Computed values

PuAgFrSe3 [Cmcm] by r2SCAN+rVV10 -> mean atoms-in-molecules (AIM) basin volume for Fr 41.3 Å³, mean atoms-in-molecules (AIM) basin volume for Ag 20.7 Å³, mean atoms-in-molecules (AIM) basin volume for Pu 20.0 Å³, mean atoms-in-molecules (AIM) basin volume for Se 33.9 Å³
eta-carbide Ni2Mo4C by r2SCAN -> mean atoms-in-molecules (AIM) basin volume for Mo 13.9 Å³, mean atoms-in-molecules (AIM) basin volume for Ni 11.9 Å³, mean atoms-in-molecules (AIM) basin volume for C 9.4 Å³
Pt3Co [Pmmm] by r2SCAN -> mean atoms-in-molecules (AIM) basin volume for Co 10.1 Å³, mean atoms-in-molecules (AIM) basin volume for Pt 15.9 Å³
SnCu5Ge [P4/mmm] by r2SCAN -> mean atoms-in-molecules (AIM) basin volume for Cu 13.2 Å³, mean atoms-in-molecules (AIM) basin volume for Sn 18.7 Å³, mean atoms-in-molecules (AIM) basin volume for Ge 15.7 Å³
GaRh5Nb4 [Pmmm] by r2SCAN -> mean atoms-in-molecules (AIM) basin volume for Nb 13.4 Å³, mean atoms-in-molecules (AIM) basin volume for Rh 17.4 Å³, mean atoms-in-molecules (AIM) basin volume for Ga 12.7 Å³
Cm3Si2S8I [C2/c] by r2SCAN -> Bader basin volume averaged over Cm sites 19.7 Å³, mean atoms-in-molecules (AIM) basin volume for Si 5.2 Å³, mean atoms-in-molecules (AIM) basin volume for S 26.9 Å³, mean atoms-in-molecules (AIM) basin volume for I 43.7 Å³
Mg4ZrNb3N8 [R-3m] by r2SCAN -> mean atoms-in-molecules (AIM) basin volume for Mg 4.7 Å³, mean atoms-in-molecules (AIM) basin volume for Zr 10.2 Å³, mean atoms-in-molecules (AIM) basin volume for Nb 10.4 Å³, mean atoms-in-molecules (AIM) basin volume for N 13.8 Å³
VPd2Te4 [C2/m] by r2SCAN -> mean atoms-in-molecules (AIM) basin volume for Pd 18.6 Å³, mean atoms-in-molecules (AIM) basin volume for V 11.6 Å³, mean atoms-in-molecules (AIM) basin volume for Te 29.2 Å³